Calculated properties

Q: What does r²SCAN give for BaCu2HfS4 (space group I222) (+1.2% uniaxial strain along [100])?
A: The static dielectric constant κ is 14.

Q: What does r²SCAN give for TiNb₂Mo₃ (space group Cmmm, orthorhombic)?
A: The lowest zone-center optical phonon frequency (negative if imaginary) is 131.6 cm^-1.

Task: estimate the r²SCAN+D3(BJ) result for CsLi2ScBr6 (space group R-3) (remark: doubtful).
Answer: directionally averaged hole effective mass (harmonic mean) 1.104 mₑ

Task: estimate the AFQMC result for CsI₂Cl (space group R3̄m, rhombohedral).
Answer: cohesive energy Ec 2.106 eV per atom